## rutile SnO2 [P42/mnm], Mn on Sn's site, net spin 4 μB at charge +1 and 3 μB at charge 0
HISS results
remark: this method missed its lab check
(+1/0) thermodynamic transition level above the valence band edge: 0.93 eV
(+1/0) thermodynamic transition level below the conduction band edge: 3.13 eV

## loss of one H atom from adsorbed CH3OH to the Ir(211) surface, leaving CH2OH* and H*, at a fluorine precoverage of 12.8 atoms per nm², 1.09 nm² cell
optB88-vdW//rev-vdW-DF2 results
remark: not checked against measurements
surface reaction energy ΔE, each adsorbate in its own cell: 0.35 eV

## initially bare monoclinic HfO2(-111), then modified (O replaced by 2 Br: 3.1 per nm²), recoil ejection of HfBr2 from the surface, kick along the outward normal to the group HfBr2 as a whole with ligands that it shared with its neighbours, which has 4 Hf-O and 3 Br-Hf bonds to the surface and whose Hf lies 2.50 Å below the highest atom, 1.31 nm² cell at 0 K
RPBE on r2SCAN geometries results
remark: not checked against measurements
E_removal (neutral HfBr2 to infinite separation, unrelaxed): 15.91 eV

## zinc blende ZnSe, V_Se–V_Zn center, charge -2, atom: Zn with 4 Se at 2.38 to 2.49 Å, 3.9 Å from the defect
r²SCAN results
QTAIM atomic charge of Zn in the ground state: 0.78 e
Bader charge difference Δq of Zn (defective minus pristine crystal): -0.02 e

## amorphous indium-zinc oxide (1:1 In:Zn), In atom (bonded to 6 O; 3.57 Å from the defect) at an O vacancy holding one H (charge -1; as H on metal; the missing O was bonded to 1 In and 2 Zn; nearest metals Zn at 1.7 Å, In at 1.9 Å, Zn at 2.0 Å, Zn at 3.1 Å and Zn at 3.4 Å)
HSE06 on r2SCAN geometries results
remark: such values missed their lab check, which had only other elements; a learned potential made the glass; it may ionize in a larger cell; metals trap two of the electrons, and in HSE06 such forms are almost never as stable as charge +1
indium-115 quadrupolar coupling C_Q: 66 MHz

## MgBr2 on ZrSe2 (antiparallel heterobilayer, AbC BaC stacking), sites lettered from the bottom, anions in capitals, strained to a common lattice
HSE06-D3(BJ) on r2SCAN+rVV10 geometries results
remark: not checked against measurements; sensitive to the layer spacing, which this method didn't relax
E_tot − E_tot(AbC AcB stacking): 11.48 meV per unit cell

## α-cristobalite SiO2(101) with 4.9 NH2 per nm², etch step (*O)3SiF + H2O(g) → (*O)2SiF(OH) + *OH (H2O breaking the Si-O back bond), 1.63 nm² cell
transition-state theory on r2SCAN+rVV10 results
remark: this method missed its lab check on barriers; the surface is metastable, as it has a lower form
log10 reaction rate (s⁻¹ per free site, from gas, 1 Torr, 25 °C): -12.1
log10 reaction rate (s⁻¹ per free site, from gas, 1 Torr, 250 °C): -6.3
log10 reaction rate (s⁻¹ per free site, from gas, 1 Torr, 600 °C): -3.1
log base 10 of the per-second reaction rate constant of the adsorbed species at 25 °C: -9.4
log base 10 of the per-second reaction rate constant of the adsorbed species at 250 °C: -0.4
log base 10 of the per-second reaction rate constant of the adsorbed species at 600 °C: 4.3

## one Fe atom on suspended single-layer 1T-SnS2 with a closest-spaced pair of V_S, one per face
RPBE on r2SCAN+rVV10 geometries results
remark: the same calculation in r2SCAN+rVV10 missed its lab check; a lower state that displaces an atom of the sheet isn't counted
ΔE_min (ref. adatom on pristine sheet): -0.53 eV

## [Bi(C6H6O7)(H2O)5]+ (solvent: water), distorted dodecahedral, singlet, ligand bound by 1 alcohol OH and 2 carboxyl O, protonated at carboxyl O and coordinated alcohol O; ligand, in any protonation state: citrate
B3LYP-D4/C-PCM with no outer waters results
highest harmonic vibrational frequency: 3828 cm-1

## cubic ScN [Fm-3m, No. 225], in shear on (001) along [110], other stresses relaxed
r²SCAN results
length of the most stretched Sc–N bond at 17.5% shear strain: 2.325 angstrom

## zinc-blende ZnS(110), with one H2S for each top Zn, a third of them split into SH and H, reaction S-H* + WF6 → S-WF5* + HF (first ligand exchange), 1.22 nm² cell
HSE06-D3(BJ)//r2SCAN+rVV10 results
remark: r2SCAN+rVV10 missed its lab check on barriers; the reference surface relaxed to a lower form
Ea from the adsorbed state: 0.96 eV
relative energy of the transition state (zero = separated reactants): 0.62 eV
Ea,rev (from adsorbed products): 1.08 eV
overall activation energy, largest rise from any state to a later one, with desorption included: 0.96 eV

## cubic ordered In0.25Al0.75P [P-43m, No. 215], Re_Al defect, an ordered alloy
r2SCAN with HSE06 band edges results
remark: such peaks were too low in GaN
emission peak energy for radiative electron capture in charge state +1: 1.28 eV

## initially bare Al(100), after adsorbing 3.1 I per nm², 1.27 nm² cell
r2SCAN+rVV10 results
remark: a rebuilt layer, which a real surface needn't reach; from a provisional projection
mean I-Al ICOHP for added I bonded to 2 Al: -3.38 eV
avg. I-Al bond order from ICOBI, added I on 2 Al: 0.57

## Y/H co-substituted polar orthorhombic ZrO2, Y at 6.25% of the cation sublattice and H at 3.12% of the anion sublattice, stress-free, one quasi-random Zr30Y2O62H2 cell
r2SCAN+rVV10 results
cell volume normalized per cation site: 34.16 Å³
⟨δ_polar⟩ of the anions from fluorite sites: 0.278 angstrom

## zircon-type ZrSiO4, F_O–V_Zr center, charge 0, spin 1/2, about C1 symmetry, nucleus: Zr with 8 O at 1.98 to 2.41 Å, 2.41 Å from the atom with the most spin
PBEsol on HSE06 geometries results
remark: this charge is never the stable one
CQ(⁹¹Zr): -41.8 MHz
local spin population from Voronoi analysis: -0.008 electrons

## amorphous phase of In-Ga-Zn-O with 2:1:3 cation stoichiometry, In atom (bonded to 5 O; to 6 O without the defect; 3.39 Å from the defect) at interstitial H (charge -1; as a hydroxyl; nearest metals Zn at 2.3 Å, Zn at 2.4 Å, Zn at 2.5 Å, Zn at 2.6 Å and In at 2.8 Å)
r²SCAN results
remark: such values missed their lab check, which had only other elements; a learned potential made the glass; metals trap two of the electrons, and in HSE06 such forms are almost never as stable as charge +1; includes a lasting rearrangement of the glass
indium-115 quadrupolar coupling C_Q: 231 MHz
electric field gradient asymmetry parameter: 0.57